First-principles data

Compound, Space group, Functional, Remark, Density [g/cm^3]
trigonal IrGaSrO₆, P312, r2SCAN, -, 6.02
SrBiAlS4, P21/m, r2SCAN+rVV10, -, 4.42
orthorhombic ZnFe₂Sc₈, Imm2, r2SCAN, -, 3.94
monoclinic AuIrLa₄, P2₁/m, r2SCAN, -, 8.53
rhombohedral CuAg₅F₈, R3m, r2SCAN, -, 5.89
orthorhombic Sc₂GeS₄, Pnma, r2SCAN, -, 3.25
tetragonal Mo₂VO₆, P4₂/mnm, r2SCAN+U, -, 5.70
tetragonal Ca₂SrBN₃, P4/mmm, r2SCAN, -, 3.31
monoclinic In₂Rh₄La₃, C2/m, r2SCAN, elastically unstable, 8.58
cubic InCd₃, Pm3̄m, r2SCAN, elastically unstable, 8.25
monoclinic ordered FeSb₀.₅As₁.₅, Pm, r2SCAN, -, 7.38
BaSrCa, Fmm2, r2SCAN, -, 2.64